According to r2SCAN+rVV10, a surface O atom (bonded to 3 Al, and to Al of the adsorbate; 2.6 Å below the adsorbate-free surface's top heavy atom; one of 2 alike) beside the adsorbed product of the step O-H* + AlMe2(OiPr) → O-AlMe(OiPr)* + CH4 on chlorinated (0001) surface of α-Al₂O₃ carrying 5.1 terminal (singly bonded) Cl and 5.1 bridging OH per nm² (coverage 0.73 per nm²) (remark: the product may have lower forms) has a shortest O–Al bond length of 1.85 angstrom, a length of the longest oxygen–aluminum bond of 2.08 angstrom and a length of the O-Al bond to the adsorbed species of 1.89 angstrom.